1. BeO (P42/mnm), -3% uniaxial strain along [100]: r²SCAN-L hole effective mass m$_h$* harmonically averaged over directions 1.931 mₑ, E(ε) − E(0) 5.920 meV atom⁻¹, applied uniaxial stress (σ > 0 for tension) -8.281 GPa
2. monoclinic C$_{18}$H$_{10}$Cl$_2$Sb$_2$ (P2$_1$/c): r²SCAN+D3(BJ) hole effective mass m$_h$* harmonically averaged over directions 2.499 mₑ
3. Ag₂UF₆ (P6̄2m, No. 189): DFT (r2SCAN) (remark: doubtful) hole effective mass m$_h$* harmonically averaged over directions 8.239 mₑ, G$_{Hill}$ 14.05 GPa, isotropic Young's modulus in the Voigt–Reuss–Hill (VRH) scheme 39.77 GPa, ν$_H$ 0.415, longitudinal acoustic velocity (polycrystalline average) 3.572 km s⁻¹, transverse acoustic velocity v$_T$ in polycrystalline form 1.362 km s⁻¹
4. orthorhombic TlInCdGeS$_4$ (I222): DFT (r2SCAN) hole effective mass m$_h$* harmonically averaged over directions 0.676 mₑ
5. SnBi4S7 (Cm), -4.5% uniaxial strain along [100]: DFT (r2SCAN) hole effective mass m$_h$* harmonically averaged over directions 0.342 mₑ, E(ε) − E(0) 6.025 meV atom⁻¹, applied uniaxial stress (σ > 0 for tension) -1.593 GPa
6. triclinic C$_{14}$H$_{12}$N$_2$Se$_4$ (P$\bar{1}$), pressure: 2 GPa: r²SCAN+D3(BJ) (remark: doubtful) hole effective mass m$_h$* harmonically averaged over directions 2.113 mₑ
7. triclinic Mg$_4$Sn$_3$GeP$_8$ (P1): DFT (r2SCAN) hole effective mass m$_h$* harmonically averaged over directions 0.398 mₑ
8. monoclinic C$_2$N$_2$O$_6$Se$_2$ (C2/c): rVV10 hole effective mass m$_h$* harmonically averaged over directions 3.762 mₑ, G$_{Hill}$ 7.43 GPa, isotropic Young's modulus in the Voigt–Reuss–Hill (VRH) scheme 19.24 GPa, ν$_H$ 0.294
9. K2SnAs2 (Ibam): DFT (PBEsol) hole effective mass m$_h$* harmonically averaged over directions 1.238 mₑ, G$_{Hill}$ 7.04 GPa, isotropic Young's modulus in the Voigt–Reuss–Hill (VRH) scheme 18.95 GPa, ν$_H$ 0.345, longitudinal acoustic velocity (polycrystalline average) 2.937 km s⁻¹
10. orthorhombic Ca$_2$Ti$_2$S$_3$O$_3$ (Fmm2): GAM (remark: doubtful) hole effective mass m$_h$* harmonically averaged over directions 0.483 mₑ
11. Ti3Ni3PtAs4 (Cm): DFT (r2SCAN) hole effective mass m$_h$* harmonically averaged over directions 1.159 mₑ
12. trigonal NaAg$_2$LaP$_2$ (P$\bar{3}$m1): vdW-DF2 hole effective mass m$_h$* harmonically averaged over directions 0.161 mₑ
13. Au2CuPO4 (P1), on the lattice of Au2CuAsO4: DFT (PBEsol) hole effective mass m$_h$* harmonically averaged over directions 1.244 mₑ
14. Sr2Ca2Sb2Te (I4/mmm): DFT (r2SCAN) hole effective mass m$_h$* harmonically averaged over directions 0.326 mₑ
15. rhombohedral KNaBa$_2$Br$_6$ (R3): DFT (PBEsol) (remark: doubtful) hole effective mass m$_h$* harmonically averaged over directions 1.424 mₑ
16. triclinic C$_{10}$H$_9$N$_3$ (P$\bar{1}$), pressure: 2 GPa: rVV10 hole effective mass m$_h$* harmonically averaged over directions 2.364 mₑ
17. rhombohedral Cu$_3$TaS$_3$Te (R3m), uniaxial ε_[1$\bar{1}$00] = +2%, ε$_⊥$ = 0: SCAN+rVV10 hole effective mass m$_h$* harmonically averaged over directions 0.661 mₑ
18. tetragonal BaZrN$_2$ (P4/nmm), uniaxially strained by +3% along [001]: DFT (r2SCAN) hole effective mass m$_h$* harmonically averaged over directions 0.543 mₑ, E(ε) − E(0) 4.367 meV atom⁻¹, applied uniaxial stress (σ > 0 for tension) 2.569 GPa
19. monoclinic Ta$_2$Te$_8$ICl (C2): r²SCAN+D3(BJ) hole effective mass m$_h$* harmonically averaged over directions 0.611 mₑ
20. monoclinic Sr$_2$GaSe$_4$ (P2$_1$/c): TASK hole effective mass m$_h$* harmonically averaged over directions 1.781 mₑ
21. tetragonal CuZnHgBSe$_4$ (I$\bar{4}$), uniaxially strained by +0.5% along [100]: DFT (r2SCAN) hole effective mass m$_h$* harmonically averaged over directions 0.298 mₑ, E(ε) − E(0) 0.091 meV atom⁻¹, applied uniaxial stress (σ > 0 for tension) 0.300 GPa
22. tetragonal NaMgSb (P4/nmm): DFT-LDA hole effective mass m$_h$* harmonically averaged over directions 0.385 mₑ
23. monoclinic SnGeSi$_2$O$_8$ (Pm), at the lattice parameters of TiGeSi$_2$O$_8$: DFT (r2SCAN) hole effective mass m$_h$* harmonically averaged over directions 1.347 mₑ
24. triclinic AlPS$_2$Se$_2$ (P1): r²SCAN+D3(BJ) hole effective mass m$_h$* harmonically averaged over directions 0.858 mₑ
25. cubic V$_2$Si$_2$O$_7$ (Fd$\bar{3}$m): rSCAN hole effective mass m$_h$* harmonically averaged over directions 2.888 mₑ, largest atomic spin magnetic moment 1.913 Bohr magnetons
26. trigonal HfPtS$_3$Te (P3m1): LAK hole effective mass m$_h$* harmonically averaged over directions 1.723 mₑ
27. orthorhombic GeH$_3$Br (Cmc2$_1$): r²SCAN-L (remark: doubtful) hole effective mass m$_h$* harmonically averaged over directions 1.586 mₑ
28. orthorhombic C$_2$Cl$_4$N$_3$P (Cmcm), uniaxially strained by -3% along [001]: r²SCAN+D3(BJ) hole effective mass m$_h$* harmonically averaged over directions 1.877 mₑ, E(ε) − E(0) 2.054 meV atom⁻¹, applied uniaxial stress (σ > 0 for tension) -1.288 GPa
29. cubic SiN$_2$ (Pa$\bar{3}$), biaxially strained by -1.2% in the (001) plane: optB86b-vdW (remark: doubtful) hole effective mass m$_h$* harmonically averaged over directions 0.725 mₑ
30. CsIH6 (R-3m): DFT (r2SCAN) hole effective mass m$_h$* harmonically averaged over directions 0.524 mₑ, median of the optical transition energies 4.087 eV
31. orthorhombic CaAsP (Pna2$_1$): GLLB-SC hole effective mass m$_h$* harmonically averaged over directions 2.708 mₑ
32. Cs2InCl5 (P4/mmm): r²SCAN+D3(BJ) (remark: doubtful) hole effective mass m$_h$* harmonically averaged over directions 1.944 mₑ